Simulation summary

- Pt2Cu7 [Fmmm]: r²SCAN net magnetization 0.00 μB/atom